DFT results

r2SCAN ΔSCF on r2SCAN+rVV10 geometries run on clean RuAl(110), surface Ru atom (bonded to H, 6 Al and 4 Ru, and to C of the adsorbate; 0.1 Å above the adsorbate-free surface's top heavy atom) beside reacted SiMe3(OMe) (split into C3H9OSi (on Al and Ru) and CH3 (on Al and Ru)), coverage 1.00 per nm² (remark: its lab check passed, but had no case like this; its calibration, in a metal, may not carry over; other products may be lower) finished: Ru 3d5/2 core-level binding energy relative to EF (calibrated against one experimental peak) = 278.77 eV
RPBE ΔSCF on r2SCAN+rVV10 geometries run on clean Ru(0001) surface, surface Ru atom (bonded to 9 Ru, and to Cl and W of the adsorbate; 0.1 Å above the adsorbate-free surface's top heavy atom; one of 2 alike) beside the adsorbed product of the step WCl4* → WCl3* + Cl* (earlier: WCl5 dissociates at its bond to Cl), coverage 0.99 per nm² (remark: its lab check passed, but had no case like this; the product may have lower forms) finished: Ru 3d5/2 core-level binding energy relative to EF (calibrated against one experimental peak) = 279.71 eV, ΔBE(Ru 3d5/2) vs. the substrate peak = -0.29 eV